## ordered MnCo<sub>2</sub>Ga<sub>0.5</sub>Al<sub>0.5</sub> (P4/mmm)
r2SCAN results
logarithmic volume derivative of the magnetic moment: 0.89
bulk modulus −V(∂P/∂V): 191 GPa

## calcium manganese rhodium germanide (CaMnRhGe<sub>2</sub>) (I-4m2)
r2SCAN results
logarithmic volume derivative of the magnetic moment: 0.61
bulk modulus −V(∂P/∂V): 94.9 GPa

## MnZn<sub>3</sub> intermetallic (P6<sub>3</sub>/mmc)
r2SCAN results
logarithmic volume derivative of the magnetic moment: 0.59
bulk modulus −V(∂P/∂V): 92.5 GPa

## thulium manganese germanide (TmMnGe) (Pnma)
r2SCAN results
remark: 4f moments left out
logarithmic volume derivative of the magnetic moment: 0.57
bulk modulus −V(∂P/∂V): 86.7 GPa

## MnNiPtZn intermetallic (I-4m2)
r2SCAN results
logarithmic volume derivative of the magnetic moment: 0.49
bulk modulus −V(∂P/∂V): 172 GPa

## AgCuRuO4 (Imma)
r2SCAN results
logarithmic volume derivative of the magnetic moment: 0.41
bulk modulus −V(∂P/∂V): 127 GPa

## Ta6FeGa2 (P-62m)
r2SCAN results
logarithmic volume derivative of the magnetic moment: 13.8
bulk modulus −V(∂P/∂V): 203 GPa

## niobium chromium carbide (Nb<sub>2</sub>Cr<sub>2</sub>C<sub>3</sub>) (C2/m)
r2SCAN results
logarithmic volume derivative of the magnetic moment: 2.52
bulk modulus −V(∂P/∂V): 226 GPa

## Ti<sub>2</sub>AgZn<sub>3</sub> intermetallic (P4/mmm)
r2SCAN results
logarithmic volume derivative of the magnetic moment: 0.95
bulk modulus −V(∂P/∂V): 112 GPa

## Co3Pt (Pm-3m)
r2SCAN results
logarithmic volume derivative of the magnetic moment: 0.34
bulk modulus −V(∂P/∂V): 204 GPa

## Cr<sub>8</sub>Ir intermetallic (I4/mmm)
r2SCAN results
logarithmic volume derivative of the magnetic moment: 1.75
bulk modulus −V(∂P/∂V): 121 GPa

## Ti2IrAu (P4/mmm)
r2SCAN results
logarithmic volume derivative of the magnetic moment: 1.49
bulk modulus −V(∂P/∂V): 185 GPa

## Ta2Co2RuIrZn2 (#115)
r2SCAN results
logarithmic volume derivative of the magnetic moment: 2.16
bulk modulus −V(∂P/∂V): 223 GPa

## CuMn<sub>2</sub>S<sub>2</sub>Se<sub>2</sub> (F-43m)
r2SCAN results
logarithmic volume derivative of the magnetic moment: 0.81
bulk modulus −V(∂P/∂V): 78.1 GPa

## iron rhodium arsenide (Fe<sub>3</sub>RhAs<sub>4</sub>) (Pm)
r2SCAN results
logarithmic volume derivative of the magnetic moment: 2.56
bulk modulus −V(∂P/∂V): 90.7 GPa

## Cr<sub>3</sub>Ir intermetallic (Pm-3n)
r2SCAN results
logarithmic volume derivative of the magnetic moment: 2.62
bulk modulus −V(∂P/∂V): 165 GPa

## WCrCoIr intermetallic (Pmmm)
r2SCAN results
logarithmic volume derivative of the magnetic moment: 5.80
bulk modulus −V(∂P/∂V): 217 GPa

## Ti<sub>3</sub>Ir<sub>2</sub>Zn<sub>2</sub> intermetallic (Cmmm)
r2SCAN results
logarithmic volume derivative of the magnetic moment: 0.45
bulk modulus −V(∂P/∂V): 170 GPa

## yttrium scandium niobium germanide (YScNb<sub>2</sub>Ge<sub>2</sub>) (P4mm)
r2SCAN results
logarithmic volume derivative of the magnetic moment: 0.27
bulk modulus −V(∂P/∂V): 112 GPa

## CsCl-type DyZn
r2SCAN results
remark: 4f moments left out
logarithmic volume derivative of the magnetic moment: -20.2
bulk modulus −V(∂P/∂V): 65.0 GPa

## BaRh intermetallic (R-3m)
r2SCAN+rVV10 results
logarithmic volume derivative of the magnetic moment: -0.28
bulk modulus −V(∂P/∂V): 16.4 GPa

## lanthanum cobalt palladium germanide (LaCoPdGe<sub>2</sub>) (I-4m2)
r2SCAN results
logarithmic volume derivative of the magnetic moment: 0.74
bulk modulus −V(∂P/∂V): 108 GPa

## HfZrFeGe2 (C2/m)
r2SCAN results
logarithmic volume derivative of the magnetic moment: 1.52
bulk modulus −V(∂P/∂V): 140 GPa

## Ca2CoHfO6 (P21/c)
r2SCAN+U results
logarithmic volume derivative of the magnetic moment: 1.83
bulk modulus −V(∂P/∂V): 182 GPa